First-principles data

crystal	symmetry	case	theory	remark	result
Si$_{2}$W	I4/mmm	C11b phase, under uniaxial tensile stress along [110]	r2SCAN meta-GGA	-	minimum acoustic wave modulus ρv_min² (10% strain in tension) 113.2 GPa
sphalerite-type AlN with Zn and Mo occupying 12.5% and 4.17% of the cation sublattice, respectively	-	stress-free, Al$_{40}$Zn$_{6}$Mo$_{2}$N$_{48}$ SQS supercell, one configuration	r²SCAN+rVV10	-	mean Al charge state from Bader partitioning, positive for electron loss 2.49 e; mean Zn charge state from Bader partitioning, positive for electron loss 1.07 e; mean Mo charge state from Bader partitioning, positive for electron loss 2.25 e; mean N charge state from Bader partitioning, positive for electron loss -2.30 e
Ru(0001)-(2×2) with 0.25 ML of O in hcp sites	-	surface Ru atom (bonded to O and 9 Ru, and to Cl of the adsorbate; 1.1 Å below the adsorbate-free surface's top heavy atom) beside intact adsorbed TiCl4, adsorbed at a surface density of 0.99 × 10¹⁴ per cm²	r²SCAN ΔSCF on r²SCAN+rVV10 geometries	its lab check passed, but had no case like this; partly dissociated, with a bond stretched by over 18%; at best metastable, as a reacted form is lower; a bond of the surface opens	BE(Ru 3d5/2) relative to the Fermi edge with single-line experimental calibration 280.05 eV; Ru 3d5/2 CLS relative to the substrate component 0.05 eV; initial-state term of ΔE$_{B}$(Ru 3d5/2) relative to the substrate line 0.13 eV; final-state (screening) contribution to the Ru 3d5/2 binding energy shift from the substrate line -0.08 eV
Sn on Se's site in free-standing monolayer InSe	-	-	dielectric-dependent range-separated hybrid r²SCAN	-	q at E$_{F}$ = E$_{VBM}$ + E$_{g}$/2 0.00 e; maximum stable defect charge q$_{max}$ 1 e; lowest thermodynamically stable charge state -2 e
gaseous Si(NMe2)3(dmp)	-	dmp: 3-dimethylaminopropyl	PBE0-D3(BJ)	-	magnitude of the dipole moment 0.46 D; ε$_{HOMO}$ -5.68 eV; calculated HOMO-LUMO separation 5.43 eV; E$_{ZPVE}$ 1095.9 kJ mol⁻¹; standard molar entropy at 298 K 649 J/(mol K); harmonic frequency of the strongest IR band 2973 1/cm
amorphous Ga-Zn oxide (Ga:Zn = 5:1)	-	O atom (neighbours Ga at 1.82 Å (which has 4 O), Ga at 1.91 Å (4 O), Ga at 2.06 Å (6 O); 2.67 Å from the defect) at an O vacancy (charge 0; the missing O was bonded to 3 Ga; nearest metals Ga at 1.6 Å, Ga at 1.6 Å, Ga at 2.3 Å, Ga at 3.3 Å and Ga at 3.7 Å)	HSE06 on r²SCAN geometries	such values missed their lab check; a learned potential made the glass	¹⁷O quadrupole coupling constant (C_Q) 5.57 MHz; η (EFG) 0.37
gas-phase reaction SiF3CH3 → CH3F + SiF2	-	-	ωB97M-V//PBE0-D3(BJ)	this method missed its lab check on main-group barriers	activation enthalpy of an individual reaction step at 298 K 500.9 kJ mol⁻¹
reaction Mo((CH3)3CN)2(N(CH3)2)2* → Mo((CH3)3CN)(N(CH3)2)2* + (CH3)3CN* on Mo(110) precovered with 2.3 (CH3)3CN per nm²	-	cell cross-section 1.75 nm^2	harmonic transition-state theory on RPBE//rev-vdW-DF2	may be too fast, as any rise to the separated fragments isn't counted	log10 of the unblocked reaction probability per gas-surface encounter at 300 °C (no blocking by the layer) -56.3
subsurface O interstitial in NiAl(110) (Al/Ni termination)	-	O coverage 5.7 atoms/nm² (4 per cell), most weakly bound atom at its most stable subsurface site within 2.15 Å of the surface, the rest staying adsorbed	r²SCAN+rVV10 on rescaled rev-vdW-DF2 geometries	the same calculation in rev-vdW-DF2 missed its lab check on pure metals; reference state: metastable, as a structure with another adatom moved lies lower	energy relative to the O adatom 1.48 eV
monoclinic HfO2	P21/c	S on O's site next to interstitial F, charge -1, on the O site with 3 Hf at 2.04 to 2.14 Å	r2SCAN meta-GGA	such values missed their lab check	O 1s binding energy shift from the defect-free crystal in the initial-state approximation, for one atom 3.4 Å from the defect centre (lower value of 2 site types at this distance) -0.40 eV; initial-state O 1s core-level binding energy shift relative to the pristine crystal for an atom 3.4 Å from the defect center (higher value of 2 inequivalent site types at that distance) -0.16 eV; O 1s binding energy shift from the defect-free crystal in the initial-state approximation, for one atom 3.8 Å from the defect centre (lower value of 2 site types at this distance) -0.34 eV; initial-state O 1s core-level binding energy shift relative to the pristine crystal for an atom 3.8 Å from the defect center (higher value of 2 inequivalent site types at that distance) -0.21 eV
the gas-phase dissociative electron attachment e⁻ + SbH2(NEtMe) → SbH2⁻ + NEtMe	-	-	B2GP-PLYP-D3(BJ)//ωB97X-D3(BJ)	not checked against measurements	thermochemical onset at 0 K 0.78 eV
a-SiC:H with 42 at.% H (modeled as Si$_{40}$C$_{44}$H$_{60}$)	-	reaction Si-Si + H2 → Si-H + H-Si of one molecule with one Si-Si bond, at one 2.4 Å bond picked as typical, with the attacked Si bonded to 3 C and 1 Si, and the leaving Si to 1 H, 1 C and 2 Si at angles of 106°, 107° and 115° to the bond	PBE0-D3(BJ) on r²SCAN+rVV10 geometries	the glass is a bond-switching model	calculated zone-center band gap of the bare supercell before adding the molecule 4.57 eV; calculated HOMO–LUMO gap of the reactant-complex cell at Γ 4.57 eV; calculated Γ-point band gap of the product supercell 4.51 eV